H-covered Si(111) with one adatom bound to each topmost Si, etch step (*Si)3Si• + Cl2(g) → (*Si)3SiCl + Cl(g) (the dangling bond taking Cl from Cl2), 1.15 nm² cell / RPBE//r2SCAN+rVV10 (remark: not checked against measurements; without the halogen atom's spin-orbit coupling) / adsorption energy before reaction (negative if bound) 0.15 eV
SiH₃N(CH₃)₂ adsorbed on the (131) surface of C54-phase TiSi₂ with mixed Si/Ti termination (lattice parameters a < b < c) / detailed balance with unit sticking on RPBE//rev-vdW-DF2 (remark: the same calculation in rev-vdW-DF2 missed its lab check on binding energies; some starts fell apart, so it may be short-lived) / log10 of the desorption rate constant in s⁻¹ (200 °C) 12.0 / log10 of the desorption rate constant in s⁻¹ (300 °C) 13.1 / log10 of the desorption rate constant in s⁻¹ (400 °C) 13.8
amorphous multicomponent oxide with In, Ga and Zn cations in a mole ratio of 2:1:1, O atom (bonded to 2 In, 1 Ga and 1 Zn; 3.81 Å from the defect) at interstitial H (charge -1; as H on metal; nearest metals In at 1.8 Å, Ga at 2.6 Å, Zn at 2.7 Å, Zn at 2.7 Å and In at 2.7 Å) / DFT (r2SCAN) (remark: such values missed their lab check; a learned potential made the glass; usually not the lowest form at this charge; includes a lasting rearrangement of the glass) / quadrupole coupling C_Q of ¹⁷O 3.14 MHz / field-gradient asymmetry η 0.80
PdLi (No. 187), r2SCAN structure / r2SCAN + SOC + Boltzmann transport with a constant relaxation time (remark: the same calculation in r2SCAN missed its lab check on Hall coefficients for a constant mean free path; so anisotropic that a polycrystal's value can lie far from the mean) / ordinary weak-field Hall coefficient at 295 K (negative if electron-like) (field along a) -1.31 ×10⁻¹⁰ m³/C / ordinary weak-field Hall coefficient at 295 K (negative if electron-like) (field along c) -1.70 ×10⁻¹⁰ m³/C / ordinary weak-field Hall coefficient at 295 K (negative if electron-like) (averaged over directions) -1.44 ×10⁻¹⁰ m³/C
isolated system of one neutral boron atom and one neutral magnesium atom, lowest electronic state found, positive if the Mg end is positive / scalar-relativistic r2SCAN / dipole moment (0.3 Å apart) -1.01 D / dipole moment (0.35 Å apart) -0.79 D / dipole moment (0.4 Å apart) -0.45 D / dipole moment (0.45 Å apart) -0.10 D / dipole moment (0.5 Å apart) 0.18 D / dipole moment (0.6 Å apart) 0.49 D
β-Ga₂O₃(010) prehydroxylated to 5.8 terminal and 5.8 bridging OH per nm² and then modified by exchanging 5.8 OH per nm² for F, 1.37 nm² cell / HSE06//r2SCAN+rVV10 / shift of the vacuum level from the unmodified surface (against the potential deep in the slab) 1.47 eV
bcc W(110) with one adsorbed Ti atom per cell, 114 Å² surface cell / LAK + Boltzmann transport (remark: the same calculation in r2SCAN missed its lab check; a lower electronic state was found but not used) / diffuseness 1 - p of electron scattering (share of drift momentum lost, 0 if specular) 0.423 / added resistivity times thickness per surface of a thick film (averaged over current directions) 6.90 μΩ cm nm / added resistivity times thickness per surface of a thick film (current along [001]) 9.25 μΩ cm nm / added resistivity times thickness per surface of a thick film (current along [1-10]) 4.54 μΩ cm nm / diffuse-scattering cross-section per defect 44.9 Å² / rise in resistivity times thickness over the clean surface's, scaled to one defect per nm² 7.32 μΩ cm nm
fragmentation of surface-bound Ir(cyclo[C(CHCH₃)CHCHCHCH])(chd) into Ir(chd) and cyclo[C(CHCH₃)CHCHCHCH] adsorbates on iridium (111), chd: 1,3-cyclohexadiene / rev-vdW-DF2 (remark: this method missed its lab check) / activation barrier from the adsorbed reactant 0.51 eV
OH-covered a-SiO₂ with 4.1 OH nm⁻², reaction O-SiH(NMe2)2* + H2O → O-SiH(NMe2)(OH)* + HNMe2 (co-reactant's ligand exchange; following O-H* + SiH(NMe2)3 → O-SiH(NMe2)2* + HNMe2; the grafted Si is bonded to one O of the surface), 1.45 nm² cell / r2SCAN+rVV10 (remark: one patch of a glass that a learned potential made) / zero-point correction to the activation barrier (from the adsorbed state) -0.09 eV / zero-point correction to the transition-state energy (relative to the separated reactants) 0.01 eV / zero-point correction to the adsorption energy before reaction 0.10 eV / zero-point correction to the reaction energy (from the separated reactants to the separated products) 0.10 eV
the gas-phase dissociative ionization e⁻ + SiH4 → SiH3⁺ + H + 2 e⁻ / CCSD(T)//ωB97X-D3(BJ) (remark: not checked against measurements) / thermochemical threshold energy at 0 K 11.99 eV
ordinary oxygen site in the vicinity of the interface of amorphous HfO₂ on amorphous In₃GaZn₂O₈, 2.1 Å into the amorphous HfO2 from interface 2, total charge +1, reaction: O-H → H on another O, sought towards the channel's middle / r2SCAN + harmonic transition-state theory (remark: one path at one site in one model; only H's modes are counted, with one too many at the saddle; no tunnelling; not checked against measurements) / kinetic isotope effect on the reverse rate, hydrogen over deuterium (at 125 °C) 2.3 / kinetic isotope effect on the reverse rate, hydrogen over deuterium (at 400 °C) 1.6
rearranged configuration of the OH-covered amorphous InGaZnO₄ surface after exchange of 5.2 OH groups per nm² for F, reaction OH(surface) + HF(g) → F(surface) + H2O(g), 1.16 nm² cell / HSE06//r2SCAN+rVV10 (remark: not checked against measurements; one patch of a glass that a learned potential made) / mean reaction energy (from zero up to this coverage) -0.22 eV / mean reaction energy (from 3.4 per nm² up to this coverage) -0.10 eV
the reactant complex of the gas-phase reaction Hf(CH3)2Cp2 + SiF(OH)(OSiH3)2 → Hf(OSiF(OSiH3)2)(CH3)Cp2 + CH4, singlet; second reactant: a molecular model of a silanol beside a fluoride; surface modeled: silica / ωB97M-V//ωB97X-D3(BJ) (remark: not checked against measurements) / enthalpy at 298 K relative to the separated reactants -27.9 kJ/mol
cubic scandia (No. 206), oxygen–scandium divacancy, charge -1, on the Sc site with 6 O at 2.08 to 2.16 Å, atom: Sc with 6 O at 1.99 to 2.23 Å, 3.1 Å from the defect / PBEsol ΔSCF on r2SCAN geometries (remark: such values missed their lab check, which had only other elements) / core-level Sc 2p binding-energy shift (relative to the same site in the perfect crystal) -0.68 eV / core-level Sc 2p binding-energy shift (relative to the mean over Sc's sites in the perfect crystal) -0.62 eV
hydroxylated monoclinic ZrO2(-111), with 4.5 bridging OH per nm², reaction O-[C5H13O2Si]* + MoO2Cl2 → O-MoOCl2(O[C5H13O2Si])* at a full inhibitor layer of trimethoxy(propyl)silane (bound by Si(nPr)(OMe)3 + H* → SiC5H13O2* + CH4O; 2.3 per nm²), 1.33 nm² cell, gas at 10 Pa / transition-state theory on rev-vdW-DF2//r2SCAN+rVV10 (remark: not checked against measurements; from a constrained structure, not a true saddle; other bonds change too; the product can fall back, so it assumes a further step that takes 1 s; the true top may be higher; with estimated vibrations) / log10 of the net rate per site in s⁻¹, ignoring competing reactions (250 °C) -14.3 / log10 of the net rate per site in s⁻¹, ignoring competing reactions (400 °C) -14.4 / log10 of the net rate per site in s⁻¹, ignoring competing reactions (550 °C) -14.4
thermal ALD of Mo on Mo(110) from MoCl4, then O2, doses: 10 Pa for 2 s then 100 Pa for 10 s, with 5 s purges / a mean-field microkinetic model on RPBE//rev-vdW-DF2 (worse than guessing on published processes) (remark: this model missed its lab check; saturation is unsure, as dense layers rebuild the surface; no growth of Mo; that may be false, as this functional puts deposition too far uphill) / net Mo growth per cycle (400 °C) -0.091 atoms/nm²
Ru(0001) surface covered by a quarter monolayer of oxygen on hcp sites in a (2×2) pattern, reaction RuCp2 → C10H9Ru* + H* (by C-H scission, on the surface's metal atoms; RuCp2 = bis(cyclopentadienyl)ruthenium), 1.01 nm² cell, gas at 10 Pa / transition-state theory on r2SCAN+rVV10 (remark: this method missed its lab check on sticking probabilities; assumes that the H is carried off) / log10 of the net rate per site in s⁻¹, ignoring competing reactions (150 °C) 4.2 / log10 of the net rate per site in s⁻¹, ignoring competing reactions (250 °C) 4.2 / log10 of the net rate per site in s⁻¹, ignoring competing reactions (350 °C) 4.1 / log10 of the net rate per site in s⁻¹, ignoring competing reactions (450 °C) 4.1
tetragonal (P42/nmc) HfO2 with Y on 3.12% of the cation sites, Sc on 3.12% of the cation sites and compensating vacancies on 1.56% of the O sites, stress-free, one quasi-random Hf30YScO63 cell / DFT (LDA) (remark: the same calculation in r2SCAN+rVV10 missed its lab check; the tetragonal cell is distorted, and is tetragonal only on average) / mean static permittivity (at fixed strain) 35.0 / lowest principal static permittivity (at fixed strain) 20.6 / middle principal static permittivity (at fixed strain) 36.6 / highest principal static permittivity (at fixed strain) 47.7
rutile GeO2 (P42/mnm), Co on Ge's site / DFT (r2SCAN) (remark: this charge state isn't settled) / distance from the Co atom to its nearest neighbour, O (charge +1) 1.86 Å / displacement of the Co atom from the lattice site (charge +1) 0.00 Å / distance from the Co atom to its nearest neighbour, O (charge 0) 1.87 Å / displacement of the Co atom from the lattice site (charge 0) 0.00 Å / distance from the Co atom to its nearest neighbour, O (charge -1) 1.89 Å / displacement of the Co atom from the lattice site (charge -1) 0.00 Å
titanium aluminide (No. 123), (111) cleavage, L10 structure, cut between atomic planes 2.31 Å apart, with Ti and Al outermost on both sides / r2SCAN+rVV10 on r2SCAN geometries (remark: not checked against measurements; r2SCAN probably overstates the clean faces' magnetism) / relaxed work of separation (both faces together, in the 1×1 cell) 3.77 J/m² / rigid work of separation (both faces together, unrelaxed) 3.89 J/m² / peak traction (in rigid separation, estimated at r2SCAN's peak opening) 24.5 GPa
Cl⁻ production by DEA to gas-phase ZrCl₂Br with ZrClBr as the neutral fragment / B2GP-PLYP-D3(BJ)//ωB97X-D3(BJ) (remark: not checked against measurements) / thermochemical threshold energy at 0 K 1.77 eV
the reaction HCOOH* → COOH* + H* on Ni(111) / r2SCAN+rVV10//rev-vdW-DF2 (remark: not checked against measurements) / reaction energy (each species adsorbed separately) -0.50 eV
F⁺ fragment ion production via e⁻ + CH₂FCHF₂ → CHF₂CH₂ + F⁺ + 2e⁻ in the gas phase, parent molecule: 1,1,2-trifluoroethane / r2SCAN-D4//ωB97X-D3(BJ) / thermochemical threshold energy at 0 K 22.08 eV
RhSi (Pnma), interstitial B / RPBE (remark: not checked against measurements) / formation energy relative to that of B's most stable site (extreme Rh-rich limit, where a native defect costs no energy) 1.58 eV / formation energy relative to that of B's most stable site (extreme Si-rich limit, where a native defect costs no energy) 0.00 eV / formation energy relative to that of B's most stable site (chemical potentials midway between their two extremes) 0.16 eV
reaction Al(C2H5)3* → Al(C2H5)2* + C2H5* on Al/Ni-terminated NiAl(110) precovered with 5.3 C2H5 per nm², 0.94 nm² cell / harmonic transition-state theory on rev-vdW-DF2 (remark: this method missed its lab check on clean surfaces' barriers; counts from the reactant's rearranged layer; the top may be too high, as its layer is in a higher form than the reactant's; may be too fast, as any rise to the separated fragments isn't counted) / log10 of the reaction probability per collision from the gas (300 °C, if the layer doesn't block it) -19.1
HCl/β-Si₃N₄(101̄0) (2.3 molecules nm⁻² adsorbed on the clean surface), 1.32 nm² cell / r2SCAN+rVV10 (remark: a rebuilt layer, which a real surface needn't reach; from a provisional projection) / mean H-N ICOHP (added H bonded to 1 N) -8.60 eV / mean H-N bond order ICOBI (added H bonded to 1 N) 0.82
Sn_B in free-standing monolayer h-BN / r2SCAN+rVV10 (remark: such values missed their lab check) / transition level above valence band (0/-1) 2.01 eV / transition level relative to the vacuum level (0/-1) -4.03 eV
TiO(OH)⁺ + OH⁻ channel in the electron-impact ion-pair dissociation of gas-phase TiO(OH)₂ / B2GP-PLYP-D3(BJ)//ωB97X-D3(BJ) (remark: not checked against measurements) / thermochemical threshold energy at 0 K 10.53 eV
gaseous InH3(PMe3), name: trihydrido(trimethylphosphine)indium / r2SCAN-D4//ωB97X-D3(BJ) (remark: not checked against measurements) / vertical ionization energy 8.80 eV / adiabatic ionization energy (the cation is in loosely held pieces) 6.76 eV
cubic yttria (No. 206), diffusion of interstitial Mg, path: the lowest for long-range travel, charge +2 / hybrid DFT (HSE06) (remark: not checked against measurements) / migration barrier 1.15 eV
WSi2, step along [1-11] on the (110) surface, C11b structure, unreconstructed, one layer high, from the vicinal (3 2 -1) surface with terraces 9.8 Å wide, second lowest-energy edge termination in PBEsol at midway chemical potentials, whose least coordinated atom is Si with 5 neighbours, with 1 more Si atom per period than the crystal and its terraces would have / r2SCAN+rVV10 on rescaled PBEsol geometries (remark: such dipoles came out smaller than the few measured ones) / step dipole moment per period (positive if it lowers the work function) -0.623 D
crystalline InAs (F-43m) containing 6.25 Se_As impurities per hundred As sites (1.1×10²¹ cm⁻³), periodic array of neutral dopants, at the undoped r2SCAN+rVV10 lattice, no spin-orbit coupling / LAK on r2SCAN geometries (remark: the same calculation in HSE06 missed its lab check) / computed change in the band gap (undoped host with as many electrons in jellium) -0.014 eV